Calculated properties

BaAgScS3 (Pnma), S vacancy, site 4c at 0.11 0.25 0.86; r2SCAN with HSE06 band edges (remark: further charges may be stable); transition level ε(0/2+) measured from the VBM: 0.46 eV; transition level ε(0/2+) measured down from the CBM: 1.43 eV